DFT results

| crystal | system | functional | remark | initial-state zinc 1s core-electron binding energy minus its mean value in the film without defects [eV] | Zn 1s binding energy shift without final-state effects, relative to the same atom in the absence of the defect [eV] |
|---|---|---|---|---|---|
| amorphous In-Ga-Zn oxide (In:Ga:Zn = 5:1:6) | Zn atom (bonded to 3 O; to 4 O without the defect; 1.66 Å from the defect) at an O vacancy (charge 0; the missing O was bonded to 1 In, 1 Ga and 2 Zn; nearest metals Ga at 1.4 Å, Zn at 1.6 Å, Zn at 1.7 Å, In at 2.7 Å and Zn at 3.3 Å) | r²SCAN | not checked against measurements; a learned potential made the glass; with the core hole its sign may differ | 0.89 | 1.01 |
| amorphous In-Zn-O with In:Zn = 1:2 | Zn atom (neighbours O at 1.87, 1.95 and 2.14 Å; H at 1.57 Å; nearest metal Zn at 2.82 Å; 1.57 Å from the defect) at interstitial H (charge -1; as H on metal; nearest metals Zn at 1.6 Å, In at 1.9 Å, Zn at 2.1 Å, Zn at 2.6 Å and Zn at 3.2 Å) | r²SCAN | not checked against measurements; a learned potential made the glass; usually not the lowest form at this charge; without the cell's charged background, about 0.2 eV higher per unit of positive charge; with the core hole its sign may differ | 0.34 | 0.15 |
| amorphous indium gallium zinc oxide with an atomic ratio of In:Ga:Zn = 4:1:1 | Zn atom (bonded to 4 O; 3.16 Å from the defect) at interstitial H (charge -1; as a hydroxyl; nearest metals In at 2.6 Å, In at 2.7 Å, In at 2.8 Å, Zn at 3.2 Å and In at 3.2 Å) | r²SCAN | not checked against measurements; a learned potential made the glass; it may ionize in a larger cell; metals trap two of the electrons, and in HSE06 such forms are almost never as stable as charge +1; without the cell's charged background, about 0.2 eV higher per unit of positive charge; with the core hole its sign may differ | 0.49 | 0.15 |
| amorphous Ga-Zn-O with Ga:Zn = 1:2 | Zn atom (bonded to 4 O; 3.87 Å from the defect) at an O vacancy (charge +2; the missing O was bonded to 4 Zn; nearest metals Zn at 2.4 Å, Zn at 2.5 Å, Zn at 2.7 Å, Zn at 2.8 Å and Zn at 3.2 Å) | r²SCAN | not checked against measurements; a learned potential made the glass; without the cell's charged background, about 0.2 eV higher per unit of positive charge; with the core hole its sign may differ | 0.15 | 0.14 |
| amorphous In-Ga-Zn oxide (In:Ga:Zn = 2:1:3) | Zn atom (neighbours O at 1.95, 2.01 and 2.02 Å; H at 1.68 Å; nearest metal Zn at 2.67 Å; 1.68 Å from the defect) at interstitial H (charge -1; as H on metal; nearest metals Zn at 1.7 Å, Zn at 1.9 Å, Zn at 2.5 Å, Zn at 2.8 Å and Zn at 3.1 Å) | r²SCAN | not checked against measurements; a learned potential made the glass; usually not the lowest form at this charge; includes a lasting rearrangement of the glass; without the cell's charged background, about 0.2 eV higher per unit of positive charge; with the core hole its sign may differ | 0.47 | 0.30 |
| amorphous Ga-Zn-O with Ga:Zn = 1:1 | Zn atom (bonded to 4 O; 3.49 Å from the defect) at an O vacancy with one H 2.5 Å away (charge -1; as H on metal; the missing O was bonded to 1 Ga and 2 Zn; the metals nearest to the vacant site are Ga at 1.6 Å, Zn at 1.7 Å, Zn at 2.2 Å, Ga at 2.9 Å and Ga at 3.3 Å) | r²SCAN | not checked against measurements; a learned potential made the glass; metals trap two of the electrons; without the cell's charged background, about 0.2 eV higher per unit of positive charge; with the core hole its sign may differ | 0.27 | -0.21 |
| amorphous indium gallium zinc oxide with an atomic ratio of In:Ga:Zn = 1:2:1 | Zn atom (bonded to 4 O; 1.98 Å from the defect) at an O vacancy (charge +2; the missing O was bonded to 1 In and 2 Zn; nearest metals Zn at 2.0 Å, In at 2.0 Å, Zn at 2.1 Å, Ga at 3.5 Å and In at 3.7 Å) | r²SCAN | not checked against measurements; a learned potential made the glass; includes a lasting rearrangement of the glass; without the cell's charged background, about 0.2 eV higher per unit of positive charge; with the core hole its sign may differ | 0.43 | 0.52 |
| amorphous In-Zn-O with In:Zn = 1:5 | Zn atom (bonded to 3 O and 1 H; to 4 O without the defect; 1.82 Å from the defect) at an O vacancy holding one H (charge -1; as H on metal; the missing O was bonded to 1 In and 3 Zn; nearest metals Zn at 1.8 Å, Zn at 2.0 Å, Zn at 2.2 Å, In at 2.7 Å and Zn at 3.0 Å) | r²SCAN | not checked against measurements; a learned potential made the glass; it may ionize in a larger cell; metals trap two of the electrons, and in HSE06 such forms are almost never as stable as charge +1; includes a lasting rearrangement of the glass; without the cell's charged background, about 0.2 eV higher per unit of positive charge; with the core hole its sign may differ | 0.69 | 0.56 |
| amorphous Ga-Zn-O with Ga:Zn = 2:1 | Zn atom (bonded to 5 O; to 6 O without the defect; 3.86 Å from the defect) at an O vacancy (charge +2; the missing O was bonded to 2 Ga and 2 Zn; nearest metals Ga at 2.1 Å, Ga at 2.3 Å, Zn at 2.4 Å, Zn at 2.7 Å and Ga at 3.6 Å) | r²SCAN | not checked against measurements; a learned potential made the glass; without the cell's charged background, about 0.2 eV higher per unit of positive charge; with the core hole its sign may differ | 0.18 | 0.15 |
| a-InGaZnO4 obtained at a quenching rate of 270 K ps⁻¹ | Zn atom (bonded to 4 O and 1 H; to 5 O without the defect; 1.79 Å from the defect) at an O vacancy with one H 2.3 Å away (charge -1; as H on metal; the missing O was bonded to 2 In and 2 Zn; the metals nearest to the vacant site are Zn at 1.6 Å, In at 1.8 Å, Zn at 1.9 Å, In at 2.3 Å and Ga at 3.4 Å) | r²SCAN | not checked against measurements; a learned potential made the glass; it may ionize in a larger cell; metals trap two of the electrons, and in HSE06 such forms are almost never as stable as charge +1; without the cell's charged background, about 0.2 eV higher per unit of positive charge; with the core hole its sign may differ | 0.46 | 0.41 |
| amorphous In-Ga-Zn oxide (In:Ga:Zn = 5:1:3) | Zn atom (bonded to 4 O; 2.84 Å from the defect) at an O vacancy (charge +2; the missing O was bonded to 2 In and 2 Zn; nearest metals In at 2.3 Å, In at 2.5 Å, Zn at 2.5 Å, Zn at 2.7 Å and Zn at 2.8 Å) | r²SCAN | not checked against measurements; a learned potential made the glass; includes a lasting rearrangement of the glass; without the cell's charged background, about 0.2 eV higher per unit of positive charge; with the core hole its sign may differ | 0.34 | 0.47 |
| amorphous indium gallium zinc oxide with an atomic ratio of In:Ga:Zn = 1:1:4 | Zn atom (bonded to 4 O; 3.78 Å from the defect) at an O vacancy holding two H (charge 0; as two H on metals; the missing O was bonded to 1 In, 1 Ga and 2 Zn; nearest metals Ga at 1.8 Å, Zn at 2.1 Å, In at 2.4 Å, Zn at 2.6 Å and Ga at 3.3 Å) | r²SCAN | not checked against measurements; a learned potential made the glass; with the core hole its sign may differ | 0.20 | -0.01 |
| amorphous indium gallium zinc oxide with an atomic ratio of In:Ga:Zn = 1:4:1 | Zn atom (bonded to 4 O; 4.00 Å from the defect) at interstitial H (charge -1; as H on metal; nearest metals Ga at 1.6 Å, Ga at 2.1 Å, In at 3.1 Å, Ga at 3.3 Å and Ga at 3.4 Å) | r²SCAN | not checked against measurements; a learned potential made the glass; usually not the lowest form at this charge; includes a lasting rearrangement of the glass; without the cell's charged background, about 0.2 eV higher per unit of positive charge; with the core hole its sign may differ | 0.37 | 0.09 |
| amorphous indium gallium zinc oxide with an atomic ratio of In:Ga:Zn = 3:1:2 | Zn atom (bonded to 4 O; 3.90 Å from the defect) at interstitial H (charge +1; as a hydroxyl; nearest metals In at 2.4 Å, In at 2.4 Å, Ga at 2.4 Å, Zn at 2.6 Å and Zn at 3.2 Å) | r²SCAN | not checked against measurements; a learned potential made the glass; without the cell's charged background, about 0.2 eV higher per unit of positive charge; with the core hole its sign may differ | 0.25 | 0.11 |
| amorphous indium gallium zinc oxide with an atomic ratio of In:Ga:Zn = 1:1:2 | Zn atom (bonded to 3 O; to 4 O without the defect; 2.18 Å from the defect) at an O vacancy holding one H (charge -1; as H on metal; the missing O was bonded to 1 In, 1 Ga and 2 Zn; nearest metals In at 1.7 Å, Zn at 2.1 Å, Zn at 2.2 Å, Ga at 2.6 Å and Ga at 3.5 Å) | r²SCAN | not checked against measurements; a learned potential made the glass; metals trap two of the electrons, and in HSE06 such forms are almost never as stable as charge +1; without the cell's charged background, about 0.2 eV higher per unit of positive charge; with the core hole its sign may differ | 0.61 | 0.44 |
| amorphous In-Zn-O with In:Zn = 1:1 | Zn atom (bonded to 4 O; 3.39 Å from the defect) at an O vacancy (charge +2; the missing O was bonded to 4 In; nearest metals In at 2.6 Å, In at 2.7 Å, In at 2.7 Å, In at 2.8 Å and Zn at 3.4 Å) | r²SCAN | not checked against measurements; a learned potential made the glass; includes a lasting rearrangement of the glass; without the cell's charged background, about 0.2 eV higher per unit of positive charge; with the core hole its sign may differ | -0.25 | 0.09 |
| amorphous In-Zn-O with In:Zn = 1:3 | Zn atom (neighbours O at 2.03, 2.04, 2.18 and 2.44 Å; H at 1.63 Å; nearest metal Zn at 3.00 Å; 1.63 Å from the defect) at two interstitial H from a split H2 (charge 0; as one H on metal and a hydroxyl; the metals nearest to either H are Zn at 1.6 Å, Zn at 2.3 Å, Zn at 2.4 Å, Zn at 2.4 Å and Zn at 2.6 Å) | r²SCAN | not checked against measurements; a learned potential made the glass; with the core hole its sign may differ | 0.41 | -0.04 |